Q: What does r2SCAN+rVV10 give for a 5-layer stack of BN in Ab Ca Ab Ca Ac stacking (sites lettered from the bottom, anions in capitals) (remark: not checked against measurements)?
A: The interlayer binding energy (per interface) is 21.50 meV/Å², the electrostatic potential step (vacuum above minus below) is -120.5 mV and the out-of-plane 2D polarization (positive upward) is -1.067 pC/m.

Task: estimate the r2SCAN+rVV10 result for a 5-layer stack of WS2 in AbA CaC BcB CbC BaB stacking (sites lettered from the bottom, anions in capitals) (remark: not checked against measurements).
Answer: interlayer binding energy (per interface) 22.42 meV/Å², electrostatic potential step (vacuum above minus below) 55.3 mV and out-of-plane 2D polarization (positive upward) 0.490 pC/m

Task: estimate the optB86b-vdW result for monolayer HfSe2 on a polar monolayer of α-In2Se3-type In2S3 (1×1 on 1×1 cells, the polar layer strained to fit, the polar layer's dipole towards HfSe2, which lies on its fourfold side) (remark: not checked against measurements).
Answer: interlayer binding energy 21.01 meV/Å² and interlayer spacing between the facing atomic planes 3.000 Å

Q: What does r2SCAN+rVV10 give for 6L-MoS$_2$ in the AbA-BcB-AbA-BcB-AbA-BcB configuration (sites lettered from the bottom, anions in capitals) (remark: not checked against measurements)?
A: The interlayer binding energy (per interface) is 22.17 meV/Å².

Task: estimate the rev-vdW-DF2 result for a stack of α-In2Se3 (fourfold side up), α-In2Se3 (fourfold side down) and α-In2Se3 (fourfold side down) (bottom to top) in AcBbA CbBaC AbBcA stacking (sites lettered from the bottom, anions in capitals) (remark: not checked against measurements; rough, as the gap is nearly or fully closed).
Answer: interlayer binding energy (per interface) 16.73 meV/Å², electrostatic potential step (vacuum above minus below) -626.5 mV and out-of-plane 2D polarization (positive upward) -5.547 pC/m

Q: What does DFT (LDA) give for AP-stacked bilayer ZrSe$_2$ along the sliding path from AbC AcB to AbC BaC (at +4% biaxial strain, sites lettered from the bottom, anions in capitals) (remark: not checked against measurements; the LDA lacks long-range dispersion)?
A: The interlayer binding energy is 11.10 meV/Å².

Q: What does rev-vdW-DF2 give for a HfSe$_2$ monolayer on a polar CuInP$_2$Se$_6$ monolayer (√3×√3 on 1×1 cells, rotated by 30°, the polar layer strained to fit, the polar layer's dipole away from HfSe2, which lies on its side without the Cu) (remark: not checked against measurements)?
A: The interlayer binding energy is 18.94 meV/Å², the interlayer spacing between the facing atomic planes is 3.090 Å and the electrostatic potential step (vacuum above minus below) is -0.360 V.

Q: What does r2SCAN+rVV10 give for 4-layer MoSe$_2$ with AbA BaB AbA BaB stacking (sites lettered from the bottom, anions in capitals) (remark: not checked against measurements)?
A: The interlayer binding energy (per interface) is 22.14 meV/Å², the electrostatic potential step (vacuum above minus below) is 0.0 mV and the out-of-plane 2D polarization (positive upward) is 0.000 pC/m.

Task: estimate the DFT (LDA) result for a bilayer of WSSe (S-W-Se from the bottom) on WSSe (Se-W-S from the bottom) sliding from AbA BcB to AbA CaC stacking (sites lettered from the bottom, anions in capitals) (remark: not checked against measurements; the LDA lacks long-range dispersion).
Answer: interlayer binding energy 12.67 meV/Å²

Q: What does r2SCAN+rVV10 give for a 4-layer stack of GaSe in AbbA BccB AbbA BccB stacking (sites lettered from the bottom, anions in capitals) (remark: not checked against measurements)?
A: The interlayer binding energy (per interface) is 15.01 meV/Å², the electrostatic potential step (vacuum above minus below) is -16.9 mV and the out-of-plane 2D polarization (positive upward) is -0.150 pC/m.

Task: estimate the r2SCAN+rVV10 result for a 3-layer stack of InSe in AbbA BccB CaaC stacking (sites lettered from the bottom, anions in capitals) (remark: not checked against measurements).
Answer: interlayer binding energy (per interface) 14.85 meV/Å², electrostatic potential step (vacuum above minus below) -1.3 mV and out-of-plane 2D polarization (positive upward) -0.012 pC/m

Q: What does DFT (LDA) give for 4L-WSe$_2$ (AbA/BcB/CaC/BcB) (sites lettered from the bottom, anions in capitals) (remark: not checked against measurements; the LDA lacks long-range dispersion)?
A: The interlayer binding energy (per interface) is 12.47 meV/Å².

Q: What does DFT (LDA) give for AP-stacked bilayer HfSe$_2$ along the sliding path from AbC AcB to AbC BaC (sites lettered from the bottom, anions in capitals) (remark: not checked against measurements; the LDA lacks long-range dispersion)?
A: The interlayer binding energy is 11.67 meV/Å².

Task: estimate the rev-vdW-DF2 result for a bilayer of WSSe (S-W-Se from the bottom) on MoSe2 sliding from AbA BcB to AbA CaC stacking (sites lettered from the bottom, anions in capitals, strained to a common lattice) (remark: not checked against measurements; sensitive to the choice of valence shells).
Answer: interlayer binding energy (in AbA BcB stacking) 22.76 meV/Å², sliding barrier (out of AbA BcB stacking) 20.04 meV per unit cell, sliding barrier per area (out of AbA BcB stacking) 2.176 meV/Å², sliding barrier (out of AbA CaC stacking) 13.86 meV per unit cell and peak interlayer shear stress (out of AbA BcB stacking) 561 MPa

Task: estimate the DFT (LDA) result for a stack of MoS2, MoS2 and WS2 (bottom to top) in AbA BaB CbC stacking (sites lettered from the bottom, anions in capitals, strained to a common lattice) (remark: not checked against measurements; the LDA lacks long-range dispersion).
Answer: interlayer binding energy (per interface) 12.76 meV/Å²

Task: estimate the rev-vdW-DF2 result for a stack of α-In2Se3-type Ga2Se3 (fourfold side up), α-In2Se3-type Ga2Se3 (fourfold side down) and α-In2Se3-type Ga2Se3 (fourfold side down) (bottom to top) in AcBbA BcCaB CaAbC stacking (sites lettered from the bottom, anions in capitals) (remark: not checked against measurements; rough, as the gap is nearly or fully closed).
Answer: interlayer binding energy (per interface) 16.61 meV/Å², electrostatic potential step (vacuum above minus below) -708.9 mV and out-of-plane 2D polarization (positive upward) -6.277 pC/m

Q: What does DFT (LDA) give for a bilayer of H-WSTe (Te-W-S from the bottom) on MoSe2 sliding from AbA BaB to AbA CbC stacking (sites lettered from the bottom, anions in capitals, strained to a common lattice) (remark: not checked against measurements; the LDA lacks long-range dispersion)?
A: The interlayer binding energy (in AbA BaB stacking) is 15.37 meV/Å².

Q: What does optB86b-vdW give for AP-stacked bilayer HfS$_2$ along the sliding path from AbC AcB to AbC BaC (at +2% biaxial strain, sites lettered from the bottom, anions in capitals) (remark: not checked against measurements; sensitive to the choice of valence shells)?
A: The interlayer binding energy is 19.95 meV/Å², the sliding barrier is 12.30 meV per unit cell, the sliding barrier per area is 1.046 meV/Å² and the peak interlayer shear stress is 247 MPa.

Q: What does DFT (LDA) give for a bilayer of α-In2Se3-type In2S3 (fourfold side down) on α-In2Se3-type In2S3 (fourfold side up) sliding from AcBbA BcCaB to AcBbA CaAbC stacking (sites lettered from the bottom, anions in capitals) (remark: not checked against measurements; a layer's own planes slip at some shifts, so it may keep its form only by symmetry; the LDA lacks long-range dispersion)?
A: The interlayer binding energy is 9.38 meV/Å².

Q: What does optB86b-vdW give for a single SnSe$_2$ sheet on a polar monolayer Ga$_2$Se$_3$ substrate of the α-In$_2$Se$_3$ structure type (1×1 on 1×1 cells, the polar layer strained to fit, the polar layer's dipole towards SnSe2, which lies on its fourfold side) (remark: not checked against measurements; rough, as the gap is nearly or fully closed)?
A: The interlayer binding energy is 20.26 meV/Å² and the interlayer spacing between the facing atomic planes is 3.050 Å.

Task: estimate the optB86b-vdW result for an antiparallel bilayer van der Waals heterostructure of PtSe$_2$ on HfS$_2$ switching from the AbC AcB to the AbC BaC state by sliding (sites lettered from the bottom, anions in capitals, strained to a common lattice) (remark: not checked against measurements; sensitive to the choice of valence shells).
Answer: interlayer binding energy (in AbC AcB stacking) 21.36 meV/Å², sliding barrier (out of AbC AcB stacking) 21.94 meV per unit cell, sliding barrier per area (out of AbC AcB stacking) 1.892 meV/Å², sliding barrier (out of AbC BaC stacking) 6.77 meV per unit cell and peak interlayer shear stress (out of AbC AcB stacking) 380 MPa

Task: estimate the r2SCAN+rVV10 result for a 4-layer stack of WSi2N4 in AbBcBbA BcCaCcB AbBcBbA BcCaCcB stacking (sites lettered from the bottom, anions in capitals) (remark: not checked against measurements).
Answer: interlayer binding energy (per interface) 27.65 meV/Å², electrostatic potential step (vacuum above minus below) 132.0 mV and out-of-plane 2D polarization (positive upward) 1.169 pC/m

Task: estimate the r2SCAN+rVV10 result for monolayer InSe on a polar monolayer of α-In2Se3 (1×1 on 1×1 cells, the polar layer strained to fit, the polar layer's dipole towards InSe, which lies on its fourfold side) (remark: not checked against measurements).
Answer: interlayer binding energy 14.89 meV/Å², interlayer spacing between the facing atomic planes 3.100 Å, electrostatic potential step (vacuum above minus below) 1.363 V and electron transfer from the polar layer to InSe 0.22 ×10¹² cm⁻²

Task: estimate the r2SCAN+rVV10 result for a 4-layer stack of H-MoTe2 in AbA CaC BcB CbC stacking (sites lettered from the bottom, anions in capitals) (remark: not checked against measurements).
Answer: interlayer binding energy (per interface) 21.96 meV/Å², electrostatic potential step (vacuum above minus below) 104.8 mV and out-of-plane 2D polarization (positive upward) 0.928 pC/m